Calculated properties

[DFT-PBEsol] alpha-quartz SiO2 (P3221), H migration by the interstitial mechanism, path: the lowest for long-range travel along one line, charge -1 (remark: not checked against measurements): activation energy for migration = 0.21 eV
[DFT-r2SCAN] trigonal Ta2N (ditantalum nitride) (P-31m), cobalt interstitial defect: net Bader charge of cobalt = -1.21 e, atomic magnetic moment of cobalt = 0.0 μB, Ω_rel = 10.7 Å³, d_min(Co-Ta) = 2.30 Å, d_min(Co-N) = 2.57 Å
[scalar-relativistic r2SCAN] Li + Na system (two neutral atoms in free space), in the lowest electronic state located: energy separation of the two lowest-lying electronic configurations found at an internuclear distance of 1.8 Å = 0.92 eV
[rev-vdW-DF2] CHC* dissociation to CH* + C* on MnP-type RhSi(011) (Si termination, b < a < c setting): carbon–carbon distance in the transition structure (bond being broken) = 2.15 Å, magnitude of the imaginary vibrational wavenumber at the saddle point, slab kept rigid = 322 cm^-1, net atomic Bader charges summed over the adsorbate in the transition state = -2.22 e, E_ZPE(TS) − E_ZPE(IS) = -0.09 eV
[rev-vdW-DF2//r2SCAN+rVV10] amorphous HfO2 with 6.7 OH per nm², tetrakis(dimethylamido)hafnium adsorbed on a full inhibitor layer of hexanethiol (bound by HexSH + OH* → C6H13S* + H2O; 4.2 per nm²), 1.19 nm² cell (remark: not checked against measurements; one patch of a glass that a learned potential made): E_ads of the molecule (negative = bound) = -0.63 eV
[PBE0-D3(BJ)] gaseous MoCl5(py), py: pyridine: shortest centre–ligand Mo–Cl bond length = 2.251 Å, maximum Mo-Cl distance between the central atom and its ligands = 2.319 Å, Mo-N bond distance, center to ligand = 2.295 Å, q_IAO of the central Mo = 1.25 e, atoms-in-molecules (AIM) charge of the central Mo atom = 2.18 e
[ωB97M-V//ωB97X-D3(BJ)] gaseous MoOBr3, name: tribromooxomolybdenum (remark: not checked against measurements; unsure, as CCSD(T) disagrees): vertical IE = 8.87 eV
[r2SCAN+rVV10//rev-vdW-DF2] atomic Cl adlayer on Al/Rh-terminated RhAl(110), supercell area of 1.01 nm² (remark: not checked against measurements): average formation energy per adsorbate with respect to Cl2 gas, 1.0 adsorbates/nm² = -2.38 eV, average formation energy per adsorbate with respect to Cl2 gas, 3.0 adsorbates/nm² = -2.41 eV, average formation energy per adsorbate with respect to Cl2 gas, 4.0 adsorbates/nm² = -2.45 eV, average formation energy per adsorbate with respect to Cl2 gas, 5.9 adsorbates/nm² = -2.28 eV, average formation energy per adsorbate with respect to Cl2 gas, 6.9 adsorbates/nm² = -2.20 eV, average formation energy per adsorbate with respect to Cl2 gas, 7.9 adsorbates/nm² = -2.15 eV
[ωB97X-D3(BJ)] gaseous MoCl3(NEtMe)⁺, doublet, cation of: trichloro(ethylmethylamido)molybdenum: zero-point energy = 3.159 eV
[rev-vdW-DF2] Ti(C6H6)(NH2)* dissociation into Ti(C6H6)* and NH2* on the N/Ti-terminated TiN(100) surface (remark: this method missed its lab check): Ea from the adsorbed reactant = 1.52 eV
[r2SCAN-D4//ωB97X-D3(BJ)] O2CH⁻ formation from Ni(O2CH)2 by gas-phase DEA with loss of neutral Ni(O2CH) (remark: not checked against measurements; a ground state's spin is unsure): thermochemical reaction threshold ΔE(0 K) = 1.01 eV
[rev-vdW-DF2] Ti(CH3)2Cp2 adsorbed on Al-terminated Al3Ti(110) precovered with 2.7 CH3CH(CH2)CH3 per nm², supercell area of 1.87 nm² (remark: the program warned about an electronic state; an adsorbed state may be short-lived; it may split as it lands): adsorbate net charge from Bader charge analysis = -0.15 e, change in surface work function after adsorption = -0.70 eV, maximum harmonic vibrational wavenumber of the adsorbate = 3165 cm^-1
[r2SCAN-D4//ωB97X-D3(BJ)] reaction RhCl(CO)(g) → RhCl(g) + CO(g) (remark: not checked against measurements; a ground state's spin is unsure): D_0 = 2.37 eV
[DFT-HSE06] hexagonal SrZnSi (P63/mmc), cell and coordinates from the r²SCAN meta-GGA: specific Sharvin conductance, (0001) plane = 0.0288 ×10¹⁵ S/m², specific Sharvin conductance, (10-10) plane = 0.0683 ×10¹⁵ S/m², specific Sharvin conductance, (11-20) plane = 0.0685 ×10¹⁵ S/m², specific Sharvin conductance, (10-11) plane = 0.0647 ×10¹⁵ S/m²
[LAK on r2SCAN geometries] In-Ga-Zn oxide (amorphous, 2:2:1 metal atomic ratio), O atom (bonded to 3 In; 3.28 Å from the defect) at interstitial H (charge -1; as H on metal; nearest metals Ga at 1.8 Å, In at 1.9 Å, Ga at 2.8 Å, In at 3.1 Å and In at 3.3 Å) (remark: such values missed their lab check; a learned potential made the glass; usually not the lowest form at this charge): ¹⁷O NMR quadrupolar coupling parameter C_Q = 4.05 MHz
[r2SCAN with HSE06 band edges] Al7BN8 (Cm), Si on B's site, an ordered alloy, in the growth that favours it most, with chemical potentials relative to the elements of 0 eV for Si and -0.51 eV for B (remark: the host itself is unstable; the chemical potentials are unsure; not checked against measurements): energy of formation for net charge +1 with the electron chemical potential at the VBM = -5.04 eV, ΔHf (EF = E_VBM + Eg/2) = -2.50 eV
[r2SCAN+rVV10//rev-vdW-DF2] adsorbed NO on the Si-terminated (111) surface of CoSi2 at a preadsorbed Si coverage of 16.1 atoms nm⁻², supercell area of 1.12 nm² (remark: the same calculation in rev-vdW-DF2 missed its lab check on clean surfaces): adsorption energy ΔE_ads (exothermic negative) = -1.10 eV, change in adsorption energy relative to the clean surface (positive = weaker binding) = 0.60 eV
[optB88-vdW//rev-vdW-DF2] MoF6* + SiCl3* → MoF5* + SiCl3F* on Mo3Si(110) (Si termination) (remark: the same calculation in rev-vdW-DF2 missed its lab check; the saddle is only one stage's, and another may be higher; DFT didn't follow the whole path): reaction barrier referenced to the separately adsorbed reactants = 1.04 eV
[detailed balance with unit sticking on optB88-vdW//rev-vdW-DF2] [CH3][N]1[SiH]2[N]([CH3])[C]12[CH3] adsorbed on Ir(111) (remark: the same calculation in rev-vdW-DF2 missed its lab check on binding energies; a pose with a barely broken bond is lower; some starts fell apart, so it may be short-lived): log10 k_des(200 °C) in s⁻¹ = -19.8, log10 k_des(300 °C) in s⁻¹ = -12.6, log10 k_des(400 °C) in s⁻¹ = -7.6
[DFT-r2SCAN] CrB-type SrSi (Cmcm), r2SCAN structure, axes c < a < b: specific Sharvin conductance, (001) plane = 0.225 ×10¹⁵ S/m², specific Sharvin conductance, (100) plane = 0.150 ×10¹⁵ S/m², specific Sharvin conductance, (010) plane = 0.0979 ×10¹⁵ S/m², specific Sharvin conductance, (110) plane = 0.148 ×10¹⁵ S/m², specific Sharvin conductance, (101) plane = 0.201 ×10¹⁵ S/m², specific Sharvin conductance, (011) plane = 0.215 ×10¹⁵ S/m²
[PBEsol on r2SCAN geometries] Cl/Si(100) at a coverage of 3.4 nm⁻² (substrate initially bare with p(2×2) buckled dimers), recoil ejection of SiCl from the surface, SiCl group with 3 Si–Si bonds to the solid and its Si at 1.94 Å below the outermost atom, launched as a whole along the outward normal, 1.18 nm² surface cell, T = 0 K (remark: the same calculation in r2SCAN missed its lab check on differences between elements' cohesive energies): unrelaxed binding energy of SiCl (cost of removal as a neutral unit, all atoms fixed) = 5.92 eV
[CCSD(T)//ωB97X-D3(BJ)] WH2F3 → WHF3 + H (gas phase) (remark: not checked against measurements): D_0 = 2.14 eV
[HSE06//r2SCAN+rVV10] SnO2(110) (rutile, fluorinated, 4.7 terminal + 4.7 bridging F per nm²) after 1:2 replacement of O by F at 2.3 O sites per nm², 1.29 nm² supercell (remark: a rebuilt layer, which a real surface needn't reach; sensitive to the slab's thickness): change in vacuum level on surface modification, aligned to the potential in the slab interior = 0.36 eV
[r2SCAN+rVV10//rev-vdW-DF2] CH3C(C)CCH2 adsorbed on Ru/Si-terminated CsCl-type RuSi(110) (remark: the same calculation in rev-vdW-DF2 missed its lab check): reaction energy of formation from gaseous CH4 and gaseous H2 = 5.86 eV